Simulation summary

- zirconium oxide (P4₂/nmc), Cl incorporated on the O sublattice (Cl(O)), 1 in every 16 substituted: MACE-MPA-0 (machine-learned potential) energy of substitution 4.78 eV
- Na₃CaYSe₄ (P4̄3m): HSE06@PBE computed maximum bandgap in the neighbourhood of the Fermi energy 3.408 eV, computed HOMO-LUMO gap 3.408 eV
- (010)-oriented Zr₂NbCN₂ surface (Imm2), 9.0 Å slab: r²SCAN+rVV10 work function Φ 2.69 eV
- Al₄Sb₃As (P4̄3m): PBE reciprocal of the direction-averaged inverse hole effective mass 0.164 m_0, Voigt–Reuss–Hill shear modulus 30.93 GPa, Hill-averaged Young's modulus 77.70 GPa, largest normal-mode wavenumber at the simulation cell's Brillouin-zone center 341.9 1/cm, alloy formation enthalpy from the F4̄3m parent compounds AlSb and AlAs 23.88 meV atom⁻¹
- IrNiGe2 (Pmn21): SevenNet-l3i5 (machine-learned potential) lowest optical phonon frequency at Γ (imaginary shown as negative) 77.51 1/cm
- Ta₃Ge₂Si₄ (C222): PBEsol E_form -0.48 eV per atom
- BiSbSe₃ (R3m), Pb incorporated on the Sb sublattice (Pb(Sb)), 1 in every 7 substituted: PET-OMat-S+D3(BJ) (machine-learned potential) energy of substitution -0.41 eV
- (100)-oriented SnSiO₄ surface (Pmn2₁), 8.9 Å slab: LDA (remark: doubtful: it includes the strain energy of another functional's geometry) surface energy per unit area 1.83 J/m2
- (101̄0)-oriented TaMo₃N₄ surface (P3̄m1), 12.3 Å slab: PBEsol work function Φ 4.72 eV
- (100)-oriented hafnium zirconate surface (P2₁), 10.2 Å slab: PBE surface energy per unit area 1.49 J/m2
- Mg₂CdZnO₄ (P3m1): MACE-MPA-0 (machine-learned potential) mean atomic volume 13.3 Å3/atom
- GeSiN2O (Cm), neutral Ge vacancy, 30-atom cell: HSE06@PBE computed maximum bandgap in the neighbourhood of the Fermi energy 2.595 eV, computed HOMO-LUMO gap 0.788 eV, total magnetic moment per cell 4 μB, highest spin moment of any atom 0.394 μB
- Cr₃Ga (Pm3̄n): PBE N(E) within ~0.4 eV of E_F 0.650 states/eV per atom
- (100)-oriented theta-aluminium oxide surface, 5.8 Å slab: PBE+D3 computed band-gap energy 4.31 eV; vs lab value: bulk Al2O3 (θ, C2/m): band gap 7.4 eV
- AgMg2GaSe2S2 (Pmn21): PBEsol E_form -0.89 eV per atom
- dichromium pentafluoride (C2/c), neutral Cr monovacancy (V(Cr)) (4-fold site), Cr-rich case, periodic cell with 28 atoms: PBEsol formation enthalpy 1.15 eV
- YAlN2 (R-3m), (11-20) surface, 4.8 Å film: PBEsol ⟨d_NN⟩ 2.057 Å, film thickness (nucleus to nucleus) 3.422 Å, minimum nearest-neighbour distance 1.915 Å
- delafossite PdCoO2 (R-3m), (10-10) surface, 4.1 Å film: r²SCAN surface energy per unit area 2.16 J/m2
- (100)-oriented epsilon-Ag₃Sn surface, 7.3 Å slab: PBE ⟨d_NN⟩ 2.980 Å, film thickness (nucleus to nucleus) 5.127 Å, minimum nearest-neighbour distance 2.914 Å
- (100)-oriented LaCu₂Ge₂ surface (I4/mmm), 8.4 Å slab: PBE work function Φ 3.85 eV
- fluorite-type strontium difluoride: HSE06@PBE computed smallest valence-to-conduction band gap at the same k-point 8.903 eV
- NiAg₃Al₆ (P3̄m1): PBEsol N(E) within ~0.4 eV of E_F 0.267 states/eV per atom, alloy formation enthalpy from the P3̄m1 parent compounds Ag₂Al₃ and Ni₂Al₃ 14.39 meV atom⁻¹
- (112̄0)-oriented ScAlN₂ surface (R3̄m), 4.5 Å slab: PET-OMat-S (machine-learned potential) surface energy per unit area 2.76 J/m2
- Ag3Pd (Pm-3m), (111) surface, 9.4 Å film: RPBE (remark: doubtful) N(E) within ~0.2 eV of E_F 0.324 states/eV per atom